First-principles data

rev-vdW-DF2//r2SCAN+rVV10 predicts that the etch step *AlCl + HF(g) → *AlCl-F + H (on 1 O) (HF splitting its H-F bond) on chlorinated α-Al2O3(0001), with 5.1 terminal Cl and 5.1 bridging OH per nm² (1.37 nm² cell) (remark: not checked against measurements) has a reactant adsorption energy (negative if bound) of -0.46 eV, a product energy minus the sum of the isolated reactant energies of -0.41 eV and a reaction energy of the same dissociation, from separated reactants to the lowest product found (bonding may differ from the equation) of -0.66 eV.
r²SCAN gives C54 TiSi2 with Al substituted on Ti sites at the (101) twin boundary (substituting on the most open Ti site, one solute atom per 0.80 nm², with a the shortest axis and c the longest) (remark: not checked against measurements) a segregation energy from substitutional solution in the TiSi2 bulk (negative when the solute is bound) of -0.22 eV.
PBEsol ΔSCF on r2SCAN+rVV10 geometries predicts that a C atom (bonded to 3 H and C; one of 4 alike) of intact adsorbed Hf(OEt)4 on amorphous SiO2 bearing 4.1 OH groups per square nanometer (coverage 0.34 per nm²) (remark: its lab check passed, but had no case like this; one small patch, and a learned potential made the glass; the surface is metastable, as it has a lower form; at best metastable, as a reacted form is lower) has an EB(C 1s) (adsorbate-free surface E_vac = 0, calibrated to one experimental line) of 289.99 eV.
r2SCAN+rVV10 gives the band of the rock of NH2 bonded to Mo and N (mixed with the twist of NH2 bonded to Mo and N; bend of NH bonded to two Mo and N; one mode per cell) at the reacting site after the step N2H4 → NHNH2* + H* (N2H4 dissociates at a bond to H) on Mo(110) with a (2×1) half-layer of O in threefold hollows (1.1 nm² cell) (remark: such values missed their lab check in r2SCAN+rVV10; the product may have lower forms) a harmonic frequency of 636 1/cm and a vibrational wavenumber in the harmonic approximation with hydrogen exchanged for deuterium of 477 1/cm.
PBEsol on HSE06 geometries gives a pair made of Ca at the Y position and Hf at the Y position in cubic yttrium(III) oxide (#206) (charge +1, spin 1/2, on the Y site with 6 O at a mean 2.28 Å and the Y site with 6 O at a mean 2.28 Å, about C1 symmetry, nucleus: O with 4 Y at 2.25 to 2.33 Å, 2.85 Å from the atom with the most spin) (remark: the sign means little, as η is near 1) a CQ(¹⁷O) of 1.07 MHz.
r²SCAN predicts that Co (P63/mmc) (in shear on (11-22) along [11-2-3], other stresses relaxed) (remark: not checked against measurements; the functionals may not fail in the same way; this functional wrongly puts hcp cobalt above fcc, which may make its peak early; the crystal gives way abruptly) has a critical engineering shear strain at the stress peak of 4.4 %.
HSE06 on r2SCAN geometries predicts that an O atom (bonded to 4 Zn; 2.85 Å from the defect) at an O vacancy holding two H (charge 0; as two H on metals; the missing O was bonded to 2 In and 2 Zn; nearest metals Zn at 1.9 Å, In at 2.2 Å, In at 2.5 Å, Zn at 2.7 Å and Zn at 3.6 Å) in In-Zn-O in the amorphous phase (In:Zn at. ratio 1:5) (remark: such values missed their lab check; a learned potential made the glass) has a ¹⁷O quadrupolar coupling constant C_Q of 2.67 MHz.
PBEsol ΔSCF on r2SCAN+rVV10 geometries gives an N atom (in C10H31N5Ta; bonded to H, 2 C and Ta; donating an H bond to O) of reacted Ta(NMe2)5 (turned into C10H31N5Ta (with H from the slab, on O)) on hydroxylated m-ZrO2(-111) at a bridging OH coverage of 4.5 nm⁻² (coverage 0.75 per nm²) (remark: not checked against measurements; other products may be lower) a nitrogen 1s core-level binding-energy shift relative to N bonded to 2 C and Ta in gaseous Ta[N(CH3)2]5, mean of 5 atoms of this kind of 1.20 eV.